First-principles data

## amorphous SiO$_2$ surface with an OH density of 4.1 nm⁻², reaction OH* + Si(OH)(OtBu)3 → C12H27O4Si* + H2O (Si(OH)(OtBu)3 = tris(tert-butoxy)(hydroxy)silane) at a full inhibitor layer of (dimethylamino)trimethylsilane (bound by SiMe3(NMe2) + H* → SiC3H9* + C2H7N; 2.8 per nm²), less one molecule per cell,, 1.45 nm² surface unit cell
r²SCAN+rVV10 results
remark: one patch of a glass that a learned potential made; the slab has a lower form
TS H···O distance, shorter reacting contact: 1.14 Å
transition-state H-O distance of the reacting pairs, longer of the two: 1.29 Å
TS Si···O distance, shorter reacting contact: 1.80 Å
transition-state Si-O distance of the reacting pairs, longer of the two: 1.90 Å

## bare Ru(0001) surface, reaction [C4H10O3Si]H* + RuO4 → [C4H10O3Si]ORuO2(OH)* at a full inhibitor layer of butyltrihydroxysilane (bound by Si(nBu)(OH)3 → SiC4H11O3* + ½ H2; 5.1 per nm²), 1.57 nm² surface unit cell
r²SCAN+rVV10 results
d$_{TS}$(H–O), reacting atoms: 1.06 Å
d$_{TS}$(C–O), reacting atoms: 2.36 Å
d$_{TS}$(C–H), reacting atoms: 1.63 Å